RPA@r2SCAN predicts that VCr2 in P21/m has an E_f of -0.04 eV atom⁻¹.

PBEsol predicts that CsGeO in I4/mmm, No. 139 has an E_f of -0.87 eV atom⁻¹.